First-principles data

Q: What does r²SCAN give for MoBe₁₂ (I4/mmm)?
A: The absorptive part of the interband relative permittivity at 3 eV is 15 and the absorptive part of the interband relative permittivity at 5 eV is 12.

Task: estimate the r²SCAN result for ordered Zr₀.₅Ti₀.₅Fe (Fm3̄m).
Answer: absorptive part of the interband relative permittivity at 3 eV 15 and absorptive part of the interband relative permittivity at 5 eV 11

Task: estimate the r²SCAN result for Rh₂PdIn₃ (P3̄m1).
Answer: absorptive part of the interband relative permittivity at 3 eV 9.7 and absorptive part of the interband relative permittivity at 5 eV 9.9

Task: estimate the r2SCAN+rVV10 result for Y₃HfBi₅ (P6₃/mcm).
Answer: absorptive part of the interband relative permittivity at 3 eV 16 and absorptive part of the interband relative permittivity at 5 eV 9.4

Task: estimate the r²SCAN result for MgZrCoRh (P4mm).
Answer: absorptive part of the interband relative permittivity at 3 eV 13 and absorptive part of the interband relative permittivity at 5 eV 11

Task: estimate the r²SCAN result for Zr4Ga3Al (Pmm2).
Answer: absorptive part of the interband relative permittivity at 3 eV 13 and absorptive part of the interband relative permittivity at 5 eV 9.2

Task: estimate the r²SCAN result for La₈MgAl₇O₂₄ (Pm3̄m).
Answer: absorptive part of the interband relative permittivity at 0.5 eV 0.60, absorptive part of the interband relative permittivity at 0.75 eV 0.21, absorptive part of the interband relative permittivity at 1 eV 0.42, absorptive part of the interband relative permittivity at 1.25 eV 0.27, absorptive part of the interband relative permittivity at 1.5 eV 0.20 and absorptive part of the interband relative permittivity at 2 eV 0.01

Q: What does r²SCAN give for YPd₆Zn₆ (Immm)?
A: The absorptive part of the interband relative permittivity at 0.5 eV is 99, the absorptive part of the interband relative permittivity at 0.75 eV is 48, the absorptive part of the interband relative permittivity at 1 eV is 37, the absorptive part of the interband relative permittivity at 1.25 eV is 32, the absorptive part of the interband relative permittivity at 1.5 eV is 25 and the absorptive part of the interband relative permittivity at 2 eV is 14.

Task: estimate the r²SCAN result for BaMg4Ga (Pmma).
Answer: absorptive part of the interband relative permittivity at 3 eV 9.0 and absorptive part of the interband relative permittivity at 5 eV 2.2

Task: estimate the r²SCAN result for titanium(II) selenide (TiSe) (Pnma).
Answer: absorptive part of the interband relative permittivity at 3 eV 8.1 and absorptive part of the interband relative permittivity at 5 eV 9.0

Q: What does r²SCAN give for YCo₂Sb₂ (I4/mmm)?
A: The absorptive part of the interband relative permittivity at 3 eV is 11 and the absorptive part of the interband relative permittivity at 5 eV is 8.5.

Task: estimate the r2SCAN+rVV10 result for Ba₂LaTe₃ (P3̄m1).
Answer: absorptive part of the interband relative permittivity at 0.5 eV 17, absorptive part of the interband relative permittivity at 0.75 eV 7.6, absorptive part of the interband relative permittivity at 1 eV 2.0, absorptive part of the interband relative permittivity at 1.25 eV 2.1, absorptive part of the interband relative permittivity at 1.5 eV 3.1 and absorptive part of the interband relative permittivity at 2 eV 0.28

Task: estimate the r²SCAN result for Ba₂Pt₄In₃Sn (P4̄m2).
Answer: absorptive part of the interband relative permittivity at 3 eV 7.3 and absorptive part of the interband relative permittivity at 5 eV 5.7

Task: estimate the r²SCAN result for CaCr₄C₄ (I4/m).
Answer: absorptive part of the interband relative permittivity at 0.5 eV 49, absorptive part of the interband relative permittivity at 0.75 eV 37, absorptive part of the interband relative permittivity at 1 eV 28, absorptive part of the interband relative permittivity at 1.25 eV 24, absorptive part of the interband relative permittivity at 1.5 eV 24 and absorptive part of the interband relative permittivity at 2 eV 17

Task: estimate the r²SCAN result for CaPd₆Ag₅ (Immm).
Answer: absorptive part of the interband relative permittivity at 0.5 eV 61, absorptive part of the interband relative permittivity at 0.75 eV 17, absorptive part of the interband relative permittivity at 1 eV 15, absorptive part of the interband relative permittivity at 1.25 eV 16, absorptive part of the interband relative permittivity at 1.5 eV 15 and absorptive part of the interband relative permittivity at 2 eV 15

Task: estimate the r²SCAN result for Y₂C₂Te (C2/c).
Answer: absorptive part of the interband relative permittivity at 0.5 eV 27, absorptive part of the interband relative permittivity at 0.75 eV 37, absorptive part of the interband relative permittivity at 1 eV 24, absorptive part of the interband relative permittivity at 1.25 eV 10, absorptive part of the interband relative permittivity at 1.5 eV 7.1 and absorptive part of the interband relative permittivity at 2 eV 4.3